Simulation summary

HSE06+D3 predicts that N (Immm) (at 1.5 GPa) has a crystallographic density D_x of 1.334 g/cm3, a nearest-neighbor distance averaged over all atoms of 1.101 angstrom, a smallest first-neighbour distance of nitrogen of 1.101 angstrom and a distance from N to its farthest first-shell neighbor of 1.101 angstrom. In experiments on N2 (face-centred cubic, Pa-3) at ambient pressure, the density is 1.026 g/cm³ (single crystal).

hybrid DFT (HSE06) gives orthorhombic TiNi3 (Pmmn) a DOS within ~0.2 eV of E_F of 0.263 states/eV per atom.

LAK predicts that cubic Mg6TiO8 (Fm-3m) ([001] axis strained uniaxially by +1%) has a calculated bandgap energy of 4.39 eV.

SOGGA gives tetragonal CrPd (P4/mmm) a DOS within ~0.4 eV of E_F of 1.153 states/eV per atom, a maximum local spin moment of 2.075 μB, a magnetocrystalline anisotropy energy (MAE, easy axis positive) of 0.032 meV atom⁻¹, a magnetocrystalline anisotropy constant K (K > 0 for an easy axis) of 0.385 MJ/m³ and an atomic orbital magnetic moment (most magnetic element) of -0.008 μB.

MS2 gives BaCaHf2O6 (P4/mmm) a calculated bandgap energy of 3.88 eV.

r2SCAN+rVV10 predicts that orthorhombic Pb3CdSe4 (Amm2) (at p = 1 GPa) (remark: doubtful) has an extinction coefficient k at 589 nm of 1.608.

DFT (PBEsol) gives monoclinic sodium carbodiimide (Na2CN2) (C2/m) a conduction-band effective mass of 0.70 m_0.

N12-SX gives Mg3MnO4 (Cmmm) a maximum local spin moment of 4.443 μB.

hybrid DFT (HSE06) predicts that HfTiCo2Ge4 (P4mm) has a lowest zone-center optical phonon frequency (negative if imaginary) of 95.57 cm-1.

revTPSS predicts that NaHg2GaS4 (I-42m) (+2.25% biaxial strain in the (001) plane) has a conduction-band effective mass of 0.12 m_0.

DFT (r2SCAN) gives Ba2Ca2AsBiS (I4mm) a formation enthalpy of -1.55 eV/atom.

DFT (r2SCAN) predicts that tetragonal Pt3Ni4Cu (I4/mmm) (at p = 5 GPa) has a DOS within ~0.2 eV of E_F of 1.102 states/eV per atom, a spin polarization near the Fermi level of -70.28 % and a maximum local spin moment of 0.842 μB.